Calculated properties

rhombohedral Zn4Se3S in R3m, point defect V_{Zn}, site at 0 0 0.25, multiplicity 3, Wyckoff letter a by r²SCAN with HSE06 band edges -> no. of unpaired e⁻ (charge -1) 1, no. of unpaired e⁻ (charge -2) 0.00
Ba3Zn2As4 in C2/m, neutral As vacancy, site 4i at 0.49 0 0.32, As-rich by r²SCAN+rVV10 -> unrelaxed defect formation energy 2.01 eV, ΔM_net 0.0 μ_B